Computed values

triclinic NiSO3·5H2O (#1) | hybrid DFT (HSE06) | calculated lowest direct bandgap: 4.86 eV
triclinic CuNi2CrO6 (#2) | r2SCAN+U | calculated lowest direct bandgap: 0.36 eV